First-principles data

crystal, system, method, remark, "IR intensity gain per cell, expressed as a single line of equal peak height [km/mol]"
"hydroxylated α-cristobalite SiO₂(101) (single silanols, 4.9 OH/nm²)", "gain peak (mostly the Hf-H stretch of HfH bonded to two Cl and two O) in the infrared difference spectrum (after less before, reacting groups only, field normal to the surface, 20 cm-1 line width) of the step O-HfCl3* + H2 → O-HfHCl2* + HCl (earlier: HfCl4 binds at O-H and loses Cl as HCl), cell covering 1.6 square nanometres", r²SCAN+rVV10, not checked against measurements; the product may have lower forms, 1.6
Si(100)-(2×1)-H phase with all dimers doubly occupied as H–Si–Si–H, "gain peak (mostly the C-O stretch of O bonded to C and Ir) in the infrared difference spectrum (after less before, reacting groups only, field normal to the surface, 20 cm-1 line width) of the step Si-H* + Ir(acac)3 → Si-Ir(acac)2* + Hacac, cell covering 1.2 square nanometres", r²SCAN+rVV10, not checked against measurements; the product may have lower forms, 32